Calculated properties

amorphous form of InGaZnO4, O atom (bonded to 3 Ga; 3.63 Å from the defect) at an O vacancy (charge 0; the missing O was bonded to 1 In and 2 Ga; nearest metals Ga at 1.6 Å, Ga at 1.8 Å, In at 2.3 Å, Zn at 2.9 Å and Zn at 3.0 Å); HSE06 on r2SCAN geometries (remark: such values missed their lab check; a learned potential made the glass); quadrupole coupling C_Q of ¹⁷O 5.29 MHz
a-SiO2 with a surface OH coverage of 4.1 per nm², FC6H4NH2 adsorbed, 1.45 nm² cell; rev-vdW-DF2//r2SCAN+rVV10 (remark: not checked against measurements; one patch of a glass that a learned potential made; the slab has a lower form); molecular adsorption energy (negative if bound) -1.07 eV